Calculated properties

Q: What does PET-OMat-S (machine-learned potential) give for Hg substituting for Al in Ag1 Al1 Se4 Sn1 in #74 (1 in 4)?
A: The substitutional energy is 2.5 eV.

Q: What does HSE06 give for the neutral Al vacancy (site 2 of 3) in ordered In$_{0.25}$Ga$_{0.25}$Al$_{0.5}$P in #115 (32-atom cell, from the pure elements) (remark: doubtful: it includes the strain energy of another functional's geometry)?
A: The formation energy E$_f$ is 4.3 eV.

Q: What does HSE06 give for the (010) F3 In1 Tl1 surface in #12 (8.7 Å film)?
A: The theoretical E$_g$^dir is 3.162 eV.

Task: estimate the TM result for Au3 Pt1 in #47.
Answer: mean density of states in a window of roughly ±0.2 eV centred on E$_F$ 0.380 states/eV per atom and mean Fermi velocity ⟨v$_F$⟩ 7.703 10⁵ m/s

Q: What does PBEsol give for a sheet of TiCl3?
A: The largest on-site spin moment is 0.722 μB.

Task: estimate the rVV10 result for a sheet of Mg2VI6 in P-31m (2 layers).
Answer: IP 5.0 eV

Q: What does r²SCAN give for the (010) surface of TiWNi2Si2 in P21/m (9.0 Å film)?
A: The work function φ is 4.7 eV.

Q: What does rMS-RPBEl give for Nb1 Sn1 Zr1 in #139?
A: The mean density of states in a window of roughly ±0.2 eV centred on E$_F$ is 0.557 states/eV per atom.

Task: estimate the TASK result for a neutral Cu antisite on the Ni site (6-fold site) in Co3 Cu1 Ni2 S8 in #160 (28-atom cell).
Answer: mean density of states in a window of roughly ±0.4 eV centred on E$_F$ 0.503 states/eV per atom

Q: What does optB88-vdW give for a neutral H interstitial in PdAl6Ge2 in P31m (27-atom cell, from the pure elements) (remark: doubtful: it includes the strain energy of another functional's geometry)?
A: The formation energy E$_f$ is 0.4 eV.

Task: estimate the HSE06 result for Se substituting for S (site 1 of 7) in Cd4 S7 Zn3 in #44 (7.14% Se).
Answer: theoretical width of the largest electronic gap close to E$_F$ 2.296 eV and theoretical HOMO-LUMO energy gap ΔE$_{HL}$ 2.296 eV

Q: What does HSE06 give for the (111) surface of K2VBr6 in Fm-3m (5.9 Å film) (remark: doubtful)?
A: The electron affinity is 5.2 eV.

Q: What does HSE06 give for Pt1 Sc6 Se5 in #12?
A: The theoretical energy band gap is 0.0 eV.

Q: What does BEEF-vdW give for a neutral Al antisite on the Au site in Al6 Au1 Ge4 La2 in #166 (52-atom cell)?
A: The mean density of states in a window of roughly ±0.4 eV centred on E$_F$ is 0.357 states/eV per atom.

Q: What does HSE06 give for Hf2 Ni1 Si2 in #127?
A: The mean density of states in a window of roughly ±0.4 eV centred on E$_F$ is 0.267 states/eV per atom.

Task: estimate the PBEsol result for Re substituting for Ga in spinel ZnGa2O4 in Fd-3m (25% Re) (remark: doubtful: the moment doesn't fit the electron count, so bands are partly filled on this k-mesh).
Answer: net magnetic moment of the simulation cell (spin only) 2.142 μB and largest on-site spin moment 1.275 μB

Task: estimate the r²SCAN result for Cu2 Ir2 O1 S5 in #1.
Answer: mean density of states in a window of roughly ±0.4 eV centred on E$_F$ 0.576 states/eV per atom

Task: estimate the PBEsol result for Li2SiS3 in Imm2.
Answer: theoretical energy band gap 1.5 eV

Q: What does LDA give for a neutral O self-interstitial in O1 Pb2 Zr6 in #128 (36-atom cell)?
A: The mean density of states in a window of roughly ±0.4 eV centred on E$_F$ is 0.734 states/eV per atom.

Q: What does PET-OMAD-S (machine-learned potential) give for Ir1 Rh1 Ta1 in #194?
A: The cell volume per atom is 15 Å³ per atom.

Task: estimate the HSE12s result for Ag3 In1 Zn3 in #176.
Answer: theoretical energy band gap 0.0 eV

Q: What does HSE06 give for the (010) In3 P1 Sb2 surface in #8 (13.4 Å film)?
A: The IP is 4.9 eV.

Task: estimate the r²SCAN result for the (11-20) C2 Ga1 S1 Ti4 surface in #187 (4.7 Å film).
Answer: mean density of states in a window of roughly ±0.2 eV centred on E$_F$ 0.622 states/eV per atom

Task: estimate the PBEsol result for ordered AuInTe$_{0.25}$Se$_{1.75}$ in #6.
Answer: effective mass of electrons 0.33 m0

Q: What does rev-vdW-DF2 give for Se substituting for S (site 3 of 4) in Hf1 S8 Ta1 Zr2 in #12 (1 in 16)?
A: The mean density of states in a window of roughly ±0.4 eV centred on E$_F$ is 0.295 states/eV per atom.

Q: What does SG4 give for Al substituting for Cd (next to 4 S) in ordered Cd$_{0.4}$Zn$_{0.6}$S$_{0.6}$Se$_{0.4}$ in #160 (25% Al) (remark: doubtful)?
A: The theoretical width of the largest electronic gap close to E$_F$ is 0.220 eV.

Q: What does SevenNet-0 (machine-learned potential) give for As2 C6 P1 Se3 Zr12 in #189?
A: The formation energy per atom is -1.1 eV atom⁻¹.

Task: estimate the r2SCAN+SOC result for the (311) fluorite-type platinum dialuminide surface in #225 (10.7 Å film).
Answer: work function φ 4.4 eV

Q: What does SCAN+rVV10 give for the neutral N vacancy (site 6 of 8) in N6 Zn1 in #5 (42-atom cell, Zn-rich) (remark: doubtful: it includes the strain energy of another functional's geometry)?
A: The formation energy E$_f$ is 0.5 eV.

Task: estimate the AM05 result for Ni substituting for Ru (site 3 of 3) in Al7 Rh1 Ru6 in #123 (16.7% Ni).
Answer: mean density of states in a window of roughly ±0.4 eV centred on E$_F$ 0.614 states/eV per atom

Task: estimate the PBEsol result for the (100) surface of AgSbS2 in Pnma (6.2 Å film).
Answer: E$_{surf}$ 0.4 J/m²

Q: What does r²SCAN give for Cr1 Ge1 O4 in #109?
A: The transverse elastic wave velocity in the polycrystal is 4.992 km s⁻¹ and the Debye temperature from elastic constants is 785.0 K.